First-principles data

Q: What does r2SCAN+U+rVV10 give for Fe2O(CO3)2 [#15]?
A: The largest spin moment within a sphere is 3.68 μB and the best other order less best altermagnet is -5.2 meV per magnetic atom.